| Crystal | Symmetry | Method | Result |
|---|---|---|---|
| TlAgMnSnBr6 | R3 | PBEsol+DMFT | largest screened d-shell local moment in the paramagnetic phase 4.858 Bohr magnetons; max. instantaneous d moment 4.873 Bohr magnetons |
| Ga2HgNiSr | P4/mmm | PBEsol+DMFT | largest screened d-shell local moment in the paramagnetic phase 0.033 Bohr magnetons; max. instantaneous d moment 0.952 Bohr magnetons; mass enhancement m*/m 1.068 |
| TiCoGe | P-62m | PBEsol+DMFT | largest screened d-shell local moment in the paramagnetic phase 0.291 Bohr magnetons; max. instantaneous d moment 1.614 Bohr magnetons; mass enhancement m*/m 1.424 |
| Fe3CoPdMn | P3m1 | PBEsol+DMFT | largest screened d-shell local moment in the paramagnetic phase 3.267 Bohr magnetons; max. instantaneous d moment 3.497 Bohr magnetons |